First-principles data

Within r2SCAN meta-GGA, Ba₂BiO₆Y [C2/m] is found to have an electron occupation of the 5p subshell per barium atom of 5.9, a Ba 5p-band center vs. VBM (occupied states) of -10.46 eV, an electron occupation of the 4d subshell per yttrium atom of 1.3, an Y 4d-band center vs. VBM (occupied states) of -2.05 eV, an electron occupation of the 6s subshell per bismuth atom of 0.9 and a Bi 6s-band center vs. VBM (occupied states) of -8.10 eV. Within r2SCAN+rVV10, BrLaO₇Pb₆ [Cmcm] is found to have a second-order elastic constant C11 of 42.6 GPa, a second-order elastic constant C12 of 20.4 GPa, a second-order elastic constant C13 of 30.3 GPa, a second-order elastic constant C22 of 32.4 GPa, a second-order elastic constant C23 of 19.3 GPa and a second-order elastic constant C33 of 92.6 GPa. Within r2SCAN+U, Pu3O5N [C2/c] is found to have a transport spin polarization Pt of 100 %. Ir₅La₁₂Ni₂ [C2/m] was studied in r2SCAN meta-GGA, where its nearest-neighbour spacing d(Ni–Ni) equals 2.66 Å, its shortest La–Ir distance equals 2.67 Å and its shortest La–Ni distance equals 2.77 Å. Ca3CuGa3Ge2 [P-62m] was studied in r2SCAN meta-GGA, where its second-order elastic constant C11 equals 109 GPa, its second-order elastic constant C12 equals 39.1 GPa, its second-order elastic constant C13 equals 31.4 GPa, its second-order elastic constant C33 equals 137 GPa and its second-order elastic constant C44 equals 56.7 GPa. Within r2SCAN meta-GGA, Ba₂InPd₆Zn [R3̄] is found to have a reflectance at 450 nm of 48 %, a reflectance at 550 nm of 48 %, a reflectance at 633 nm of 50 % and a reflectance at 650 nm of 51 %. Ag₄GeSb₃Sr₂ [P4̄m2] was studied in r2SCAN+rVV10, where its shortest Ag–Sb distance equals 2.69 Å, its shortest Ag–Ge distance equals 2.78 Å and its shortest Sr–Sb distance equals 3.46 Å. AgBa₆Pd₂Rh [R3] was studied in r2SCAN meta-GGA, where its spontaneous magnetization equals 0.013 T and its spin polarization P at the Fermi energy equals -32 %. Ga₄InIr₃Sr₂ [P4̄m2] was studied in r2SCAN meta-GGA, where its Sr 4d PDOS at EF (states/eV/Sr atom) equals 0.33, its Ir 5d PDOS at EF (states/eV/Ir atom) equals 0.58, its In 5s PDOS at EF (states/eV/In atom) equals 0.051, its In 5p PDOS at EF (states/eV/In atom) equals 0.26, its Ga 4s PDOS at EF (states/eV/Ga atom) equals 0.053 and its Ga 4p PDOS at EF (states/eV/Ga atom) equals 0.33. Cs3NdSm2Te6 [C2/m] was studied in HSE06 hybrid DFT (remark: 4f levels left out), where its calculated band gap Eg equals 1.87 eV. CMn₆NSn₂ [P4/mmm] was studied in r2SCAN meta-GGA, where its average volume per atom equals 13.9 Å³/atom. Ga₂IrRh [P4/mmm] was studied in r2SCAN meta-GGA, where its average volume per atom equals 13.7 Å³/atom. Within r2SCAN meta-GGA, Ti6Os7Al16 [Fm-3m] is found to have an average QTAIM atomic volume of Ti of 12.5 Å^3, an average QTAIM atomic volume of Os of 37.0 Å^3 and an average QTAIM atomic volume of Al of 6.9 Å^3. Within r2SCAN+rVV10, C₁₁H₁₇Br₂N₃Zn [P1̄] is found to have a mean atoms-in-molecules (AIM) charge on N of -1.24 e, a mean atoms-in-molecules (AIM) charge on H of 0.06 e, a mean atoms-in-molecules (AIM) charge on Zn of 1.15 e, a mean atoms-in-molecules (AIM) charge on C of 0.27 e and a mean atoms-in-molecules (AIM) charge on Br of -0.66 e. PbUO4 [Pbcm] was studied in r2SCAN+SOC, where its spin-orbit-induced spin splitting in the valence band equals 0.00 meV, its α (VB spin splitting) equals 0.00 eV Å, its conduction band spin-splitting energy equals 0.00 meV and its k-linear conduction-band spin-splitting coefficient equals 0.00 eV Å. Within r2SCAN+U, Nb₂NiO₆ [P1] is found to have a second-order elastic constant C11 of 258 GPa, a second-order elastic constant C12 of 128 GPa, a second-order elastic constant C13 of 120 GPa, a second-order elastic constant C22 of 265 GPa, a second-order elastic constant C23 of 115 GPa and a second-order elastic constant C33 of 285 GPa.